First-principles data

| Formula | Symmetry | Theory | Result |
|---|---|---|---|
| Hf3SnO8 | I-42m, #121 | HSE06+BSE | refractive index at 589 nm with excitons 2.198 |
| MgZrN2 | R-3m | PET-OMAD-S+D3(BJ) (machine-learned potential) | mean lattice thermal conductivity at 300 K 18.96 W/(m K); lattice thermal conductivity across the c axis at 300 K 22.10 W/(m K); lattice thermal conductivity along the c axis at 300 K 12.69 W/(m K); mean lattice thermal conductivity at 300 K with a single isotope of each element 19.87 W/(m K) |